Computed values

We ran ωB97M-V//ωB97X-D3(BJ) on gaseous Mo(acac)2 (name: bis(acetylacetonato)molybdenum) and found that its GS spin multiplicity is 5.
We ran ωB97M-V//ωB97X-D3(BJ) on gaseous FeCp (name: (cyclopentadienyl)iron) (remark: a ground state's spin is unsure) and found that its GS spin multiplicity is 6.
We ran ωB97M-V//ωB97X-D3(BJ) on gaseous RuHF2 (name: difluorohydridoruthenium) and found that its GS spin multiplicity is 4.
We ran ωB97M-V//ωB97X-D3(BJ) on gaseous CrF5⁺ (in loosely held pieces, cation of: chromium pentafluoride) (remark: a ground state's spin is unsure; spin-contaminated) and found that its GS spin multiplicity is 1.
When gaseous WOCl (name: chlorooxotungsten) is calculated with ωB97M-V//ωB97X-D3(BJ), the GS spin multiplicity is 4.
We ran ωB97M-V//ωB97X-D3(BJ) on gaseous Hf(MeCp)Me⁻ (anion of: methyl(methylcyclopentadienyl)hafnium) and found that its GS spin multiplicity is 2.
When gaseous Fe(C4H6)(CO)3 (C4H6: butadiene) is calculated with ωB97M-V//PBE0-D3(BJ), the multiplicity of the most stable spin state is 1.
We ran ωB97M-V//ωB97X-D3(BJ) on gaseous Ru(OH)4⁻ (anion of: tetrahydroxoruthenium) and found that its GS spin multiplicity is 4.
We ran ωB97M-V//ωB97X-D3(BJ) on gaseous SnMe3⁺ (cation of: trimethyltin) and found that its GS spin multiplicity is 1.
We ran ωB97M-V//ωB97X-D3(BJ) on gaseous RuCl(NH2)⁻ (anion of: amidochlororuthenium) and found that its GS spin multiplicity is 4.
When gaseous VS⁺ (cation of: vanadium monosulfide) is calculated with ωB97M-V//ωB97X-D3(BJ) (remark: spin-contaminated), the GS spin multiplicity is 3.
When gaseous YI2⁻ (anion of: yttrium diiodide) is calculated with ωB97M-V//ωB97X-D3(BJ), the GS spin multiplicity is 1.
When gaseous [IrCl(cod)]2 (cod: 1,5-cyclooctadiene) is calculated with ωB97M-V//PBE0-D3(BJ), the multiplicity of the most stable spin state is 1.
We ran ωB97M-V//ωB97X-D3(BJ) on gaseous PdO⁻ (anion of: palladium monoxide) and found that its GS spin multiplicity is 2.
When gaseous TaO(OH)⁻ (anion of: hydroxooxotantalum) is calculated with ωB97M-V//ωB97X-D3(BJ), the GS spin multiplicity is 2.
We ran ωB97M-V//ωB97X-D3(BJ) on gaseous Mo(NH3)⁺ (cation of: amminemolybdenum) and found that its GS spin multiplicity is 6.
We ran ωB97M-V//ωB97X-D3(BJ) on gaseous Ru(CO)3 (name: tricarbonylruthenium) and found that its GS spin multiplicity is 1.
We ran ωB97M-V//ωB97X-D3(BJ) on gaseous IrCp(CO)(OH2)⁺ (cation of: aqua(carbonyl)(cyclopentadienyl)iridium) and found that its GS spin multiplicity is 2.
We ran ωB97M-V//ωB97X-D3(BJ) on gaseous SeS⁺ (cation of: selenium monosulfide) and found that its GS spin multiplicity is 2.
When gaseous Ru(CO)(PF3)⁻ (anion of: carbonyl(trifluorophosphine)ruthenium) is calculated with ωB97M-V//ωB97X-D3(BJ), the GS spin multiplicity is 2.
When gaseous MoO(SiH3)Cl2 is calculated with ωB97M-V//ωB97X-D3(BJ), the GS spin multiplicity is 2.
When gaseous ReF2 is calculated with ωB97M-V//PBE0-D3(BJ), the multiplicity of the most stable spin state is 6.
When gaseous IrCp(PH3)⁺ (cation of: (cyclopentadienyl)(phosphine)iridium) is calculated with ωB97M-V//ωB97X-D3(BJ), the GS spin multiplicity is 2.
When gaseous RhCl(CO)⁺ (cation of: carbonylchlororhodium) is calculated with ωB97M-V//ωB97X-D3(BJ), the GS spin multiplicity is 2.
When gaseous Rh(CO)(PF3)⁺ (cation of: carbonyl(trifluorophosphine)rhodium) is calculated with ωB97M-V//ωB97X-D3(BJ), the GS spin multiplicity is 1.
We ran ωB97M-V//ωB97X-D3(BJ) on gaseous ReI5⁺ (rearranged, cation of: rhenium pentaiodide) (remark: a ground state's spin is unsure) and found that its GS spin multiplicity is 4.
When gaseous HfBr(NMe2)2⁻ (anion of: bromobis(dimethylamido)hafnium) is calculated with ωB97M-V//ωB97X-D3(BJ), the GS spin multiplicity is 1.
When gaseous MoHF4 is calculated with ωB97M-V//PBE0-D3(BJ), the multiplicity of the most stable spin state is 2.
We ran ωB97M-V//ωB97X-D3(BJ) on gaseous MnBr(CO)⁺ (cation of: bromo(carbonyl)manganese) and found that its GS spin multiplicity is 6.
When gaseous Bi(OH)2⁻ (anion of: dihydroxobismuth) is calculated with ωB97M-V//ωB97X-D3(BJ), the GS spin multiplicity is 1.
When gaseous PtO(OH)⁻ (anion of: hydroxooxoplatinum) is calculated with ωB97M-V//ωB97X-D3(BJ), the GS spin multiplicity is 3.
When gaseous WF(NH2)⁺ (cation of: amidofluorotungsten) is calculated with ωB97M-V//ωB97X-D3(BJ), the GS spin multiplicity is 4.